Calculated properties

Formula  Symmetry  Theory  Result
Pd2Cu11Zn7  P4/mmm, no. 123  r2SCAN  calculated density 9.11 g cm⁻³; cohesive energy of the solid 3.23 eV per atom; N(EF) 0.255 per eV per atom
Cs4TeI2  Cmmm, no. 65  r2SCAN  calculated density 3.06 g cm⁻³; energy above the lowest-energy combination of other phases 73 meV per atom; cohesive energy of the solid 2.55 eV per atom
Cd3Ga2Si2As4S4  P-4, no. 81  r2SCAN  calculated density 4.54 g cm⁻³; energy above the lowest-energy combination of other phases 31 meV per atom; cohesive energy of the solid 3.29 eV per atom
ScTiAu4  P4/mmm, no. 123  r2SCAN  calculated density 13.89 g cm⁻³; energy above the lowest-energy combination of other phases 6 meV per atom; cohesive energy of the solid 4.41 eV per atom; N(EF) 0.34 per eV per atom